{"formula": "Lu₅Ni₂In₄", "sg": "Pbam, No. 55", "case": "r2SCAN-optimized geometry with lattice parameters c < a < b", "xc": "r2SCAN", "ballistic conductance per area (across the (001) plane) [×10¹⁵ S/m²]": 0.469, "ballistic conductance per area (across the (100) plane) [×10¹⁵ S/m²]": 0.289, "ballistic conductance per area (across the (010) plane) [×10¹⁵ S/m²]": 0.205, "ballistic conductance per area (across the (110) plane) [×10¹⁵ S/m²]": 0.283, "ballistic conductance per area (across the (101) plane) [×10¹⁵ S/m²]": 0.476, "ballistic conductance per area (across the (011) plane) [×10¹⁵ S/m²]": 0.469}
{"formula": "Pd₅GaAs", "sg": "P4/mmm, No. 123", "case": "r2SCAN-optimized geometry", "xc": "r2SCAN + spin-orbit coupling", "ballistic conductance per area (across the (001) plane) [×10¹⁵ S/m²]": 0.227, "ballistic conductance per area (across the (100) plane) [×10¹⁵ S/m²]": 0.187, "ballistic conductance per area (across the (110) plane) [×10¹⁵ S/m²]": 0.195, "ballistic conductance per area (across the (101) plane) [×10¹⁵ S/m²]": 0.197, "ballistic conductance per area (across the (111) plane) [×10¹⁵ S/m²]": 0.193}
{"formula": "TiAl3-type TaNi₃", "case": "r2SCAN-optimized geometry", "xc": "PBEsol", "ballistic conductance per area (across the (001) plane) [×10¹⁵ S/m²]": 0.502, "ballistic conductance per area (across the (100) plane) [×10¹⁵ S/m²]": 0.564, "ballistic conductance per area (across the (110) plane) [×10¹⁵ S/m²]": 0.614, "ballistic conductance per area (across the (101) plane) [×10¹⁵ S/m²]": 0.552, "ballistic conductance per area (across the (111) plane) [×10¹⁵ S/m²]": 0.600}
{"formula": "ScNi₂Si₂", "sg": "I4/mmm, No. 139", "case": "r2SCAN-optimized geometry", "xc": "HSE06", "ballistic conductance per area (across the (001) plane) [×10¹⁵ S/m²]": 1.01, "ballistic conductance per area (across the (100) plane) [×10¹⁵ S/m²]": 0.711, "ballistic conductance per area (across the (110) plane) [×10¹⁵ S/m²]": 0.674, "ballistic conductance per area (across the (101) plane) [×10¹⁵ S/m²]": 0.769, "ballistic conductance per area (across the (111) plane) [×10¹⁵ S/m²]": 0.705}
{"formula": "Sr₂PbGe₂", "sg": "Cmmm, No. 65", "case": "r²SCAN geometry, a < c < b setting", "xc": "r2SCAN + spin-orbit coupling", "ballistic conductance per area (across the (001) plane) [×10¹⁵ S/m²]": 0.262, "ballistic conductance per area (across the (100) plane) [×10¹⁵ S/m²]": 0.298, "ballistic conductance per area (across the (010) plane) [×10¹⁵ S/m²]": 0.204, "ballistic conductance per area (across the (110) plane) [×10¹⁵ S/m²]": 0.302, "ballistic conductance per area (across the (101) plane) [×10¹⁵ S/m²]": 0.313, "ballistic conductance per area (across the (011) plane) [×10¹⁵ S/m²]": 0.268}
{"formula": "CaPdSn", "sg": "Pnma", "case": "r2SCAN structure, axes b < a < c", "xc": "PBEsol", "ballistic conductance per area (across the (001) plane) [×10¹⁵ S/m²]": 0.401, "ballistic conductance per area (across the (100) plane) [×10¹⁵ S/m²]": 0.297, "ballistic conductance per area (across the (010) plane) [×10¹⁵ S/m²]": 0.406, "ballistic conductance per area (across the (110) plane) [×10¹⁵ S/m²]": 0.378, "ballistic conductance per area (across the (101) plane) [×10¹⁵ S/m²]": 0.377, "ballistic conductance per area (across the (011) plane) [×10¹⁵ S/m²]": 0.424}
{"formula": "Ca₃Au₄", "sg": "R3̄, No. 148", "case": "r2SCAN-optimized geometry", "xc": "LAK", "ballistic conductance per area (across the (0001) plane) [×10¹⁵ S/m²]": 0.340, "ballistic conductance per area (across the (10-10) plane) [×10¹⁵ S/m²]": 0.316, "ballistic conductance per area (across the (11-20) plane) [×10¹⁵ S/m²]": 0.314, "ballistic conductance per area (across the (10-11) plane) [×10¹⁵ S/m²]": 0.343}
{"formula": "β-LiPb", "sg": "Pm3̄m, No. 221", "xc": "r2SCAN + spin-orbit coupling", "remark": "not checked against measurements; the lattice has imaginary phonons at 295 K in one or more functionals", "ballistic conductance per area (across the (001) plane) [×10¹⁵ S/m²]": 0.622, "ballistic conductance per area (across the (110) plane) [×10¹⁵ S/m²]": 0.725, "ballistic conductance per area (across the (111) plane) [×10¹⁵ S/m²]": 0.797, "ballistic conductance per area (mean over all planes) [×10¹⁵ S/m²]": 0.722}
{"formula": "mercury", "sg": "P6/mmm, No. 191", "case": "r2SCAN-optimized geometry", "xc": "r2SCAN + spin-orbit coupling", "remark": "the lattice has imaginary phonons at 295 K in one or more functionals", "ballistic conductance per area (across the (0001) plane) [×10¹⁵ S/m²]": 0.216, "ballistic conductance per area (across the (10-10) plane) [×10¹⁵ S/m²]": 0.271, "ballistic conductance per area (across the (11-20) plane) [×10¹⁵ S/m²]": 0.271, "ballistic conductance per area (across the (10-11) plane) [×10¹⁵ S/m²]": 0.237}
{"formula": "hafnium tin carbide MAX phase", "sg": "P6₃/mmc, No. 194", "case": "r2SCAN-optimized geometry", "xc": "r2SCAN", "ballistic conductance per area (across the (0001) plane) [×10¹⁵ S/m²]": 0.379, "ballistic conductance per area (across the (10-10) plane) [×10¹⁵ S/m²]": 0.580, "ballistic conductance per area (across the (11-20) plane) [×10¹⁵ S/m²]": 0.586, "ballistic conductance per area (across the (10-11) plane) [×10¹⁵ S/m²]": 0.582}
{"formula": "h-ZrRuP", "sg": "P-62m", "case": "r2SCAN structure", "xc": "LAK", "ballistic conductance per area (across the (0001) plane) [×10¹⁵ S/m²]": 0.725, "ballistic conductance per area (across the (10-10) plane) [×10¹⁵ S/m²]": 0.289, "ballistic conductance per area (across the (11-20) plane) [×10¹⁵ S/m²]": 0.287, "ballistic conductance per area (across the (10-11) plane) [×10¹⁵ S/m²]": 0.639}
{"formula": "La₂PI₂", "sg": "P3̄m1, No. 164", "case": "r2SCAN-optimized geometry", "xc": "HSE06", "remark": "without dispersion, so weakly bound layers or chains may lie too far apart", "ballistic conductance per area (across the (0001) plane) [×10¹⁵ S/m²]": 0.0262, "ballistic conductance per area (across the (10-10) plane) [×10¹⁵ S/m²]": 0.249, "ballistic conductance per area (across the (11-20) plane) [×10¹⁵ S/m²]": 0.252, "ballistic conductance per area (across the (10-11) plane) [×10¹⁵ S/m²]": 0.236}
{"formula": "Sc₃Ni₄Ge₄", "sg": "Immm, No. 71", "case": "r2SCAN-relaxed structure, a < b < c", "xc": "r2SCAN", "ballistic conductance per area (across the (111) plane) [×10¹⁵ S/m²]": 0.359}
{"formula": "V₃GeN", "sg": "Cmcm, No. 63", "case": "r²SCAN geometry, a < c < b setting", "xc": "HSE06", "remark": "a lower, magnetic state may exist", "ballistic conductance per area (across the (111) plane) [×10¹⁵ S/m²]": 0.563}
{"formula": "L12 Pt3Zn", "sg": "Pm-3m", "case": "r2SCAN structure", "xc": "r2SCAN", "ballistic conductance per area (across the (001) plane) [×10¹⁵ S/m²]": 1.11, "ballistic conductance per area (across the (110) plane) [×10¹⁵ S/m²]": 1.12, "ballistic conductance per area (across the (111) plane) [×10¹⁵ S/m²]": 1.13}
{"formula": "B19 Mg₀.₅Cd₀.₅", "case": "after r2SCAN structural relaxation, unit cell with b < a < c", "xc": "LAK", "ballistic conductance per area (across the (001) plane) [×10¹⁵ S/m²]": 0.512, "ballistic conductance per area (across the (100) plane) [×10¹⁵ S/m²]": 0.531, "ballistic conductance per area (across the (010) plane) [×10¹⁵ S/m²]": 0.602, "ballistic conductance per area (across the (110) plane) [×10¹⁵ S/m²]": 0.600, "ballistic conductance per area (across the (101) plane) [×10¹⁵ S/m²]": 0.526, "ballistic conductance per area (across the (011) plane) [×10¹⁵ S/m²]": 0.571}
{"formula": "Lu₅Pt₃", "sg": "P6₃/mcm, No. 193", "case": "r2SCAN-optimized geometry", "xc": "r2SCAN + spin-orbit coupling", "ballistic conductance per area (across the (0001) plane) [×10¹⁵ S/m²]": 0.421, "ballistic conductance per area (across the (10-10) plane) [×10¹⁵ S/m²]": 0.291, "ballistic conductance per area (across the (11-20) plane) [×10¹⁵ S/m²]": 0.294, "ballistic conductance per area (across the (10-11) plane) [×10¹⁵ S/m²]": 0.374}
{"formula": "Ir₃Si", "sg": "I4/mcm, No. 140", "case": "r2SCAN-optimized geometry", "xc": "HSE06", "ballistic conductance per area (across the (001) plane) [×10¹⁵ S/m²]": 0.394, "ballistic conductance per area (across the (100) plane) [×10¹⁵ S/m²]": 0.412, "ballistic conductance per area (across the (110) plane) [×10¹⁵ S/m²]": 0.417, "ballistic conductance per area (across the (101) plane) [×10¹⁵ S/m²]": 0.409, "ballistic conductance per area (across the (111) plane) [×10¹⁵ S/m²]": 0.417}
{"formula": "ZrNiGa", "sg": "P6̄2m, No. 189", "xc": "HSE06", "remark": "not checked against measurements; the lattice has imaginary phonons at 295 K in one or more functionals", "ballistic conductance per area (across the (0001) plane) [×10¹⁵ S/m²]": 0.573, "ballistic conductance per area (across the (10-10) plane) [×10¹⁵ S/m²]": 0.0788, "ballistic conductance per area (across the (11-20) plane) [×10¹⁵ S/m²]": 0.0792, "ballistic conductance per area (across the (10-11) plane) [×10¹⁵ S/m²]": 0.495, "ballistic conductance per area (mean over all planes) [×10¹⁵ S/m²]": 0.297}
{"formula": "δ-Ni₃Sb", "case": "axes labelled so that a is shorter than b", "xc": "PBEsol", "remark": "not checked against measurements", "ballistic conductance per area (across the (111) plane) [×10¹⁵ S/m²]": 0.889, "ballistic conductance per area (mean over all planes) [×10¹⁵ S/m²]": 0.862}
{"formula": "Li7Pb2", "sg": "P-3m1", "case": "r2SCAN structure", "xc": "r2SCAN + spin-orbit coupling", "ballistic conductance per area (across the (0001) plane) [×10¹⁵ S/m²]": 0.186, "ballistic conductance per area (across the (10-10) plane) [×10¹⁵ S/m²]": 0.296, "ballistic conductance per area (across the (11-20) plane) [×10¹⁵ S/m²]": 0.297, "ballistic conductance per area (across the (10-11) plane) [×10¹⁵ S/m²]": 0.273}
{"formula": "tetragonal tungsten disilicide", "sg": "I4/mmm, No. 139", "xc": "HSE06", "remark": "not checked against measurements", "ballistic conductance per area (across the (001) plane) [×10¹⁵ S/m²]": 0.119, "ballistic conductance per area (across the (100) plane) [×10¹⁵ S/m²]": 0.120, "ballistic conductance per area (across the (110) plane) [×10¹⁵ S/m²]": 0.124, "ballistic conductance per area (across the (101) plane) [×10¹⁵ S/m²]": 0.134, "ballistic conductance per area (across the (111) plane) [×10¹⁵ S/m²]": 0.129, "ballistic conductance per area (mean over all planes) [×10¹⁵ S/m²]": 0.133}
{"formula": "NaAuGe", "sg": "Imm2", "case": "r2SCAN structure, axes a < b < c", "xc": "r2SCAN", "ballistic conductance per area (across the (001) plane) [×10¹⁵ S/m²]": 0.386, "ballistic conductance per area (across the (100) plane) [×10¹⁵ S/m²]": 0.507, "ballistic conductance per area (across the (010) plane) [×10¹⁵ S/m²]": 0.278, "ballistic conductance per area (across the (110) plane) [×10¹⁵ S/m²]": 0.449, "ballistic conductance per area (across the (101) plane) [×10¹⁵ S/m²]": 0.485, "ballistic conductance per area (across the (011) plane) [×10¹⁵ S/m²]": 0.341}
{"formula": "CsCl-type nickel monoaluminide", "case": "r2SCAN-optimized geometry", "xc": "r2SCAN", "ballistic conductance per area (across the (001) plane) [×10¹⁵ S/m²]": 0.984, "ballistic conductance per area (across the (110) plane) [×10¹⁵ S/m²]": 1.03, "ballistic conductance per area (across the (111) plane) [×10¹⁵ S/m²]": 1.08}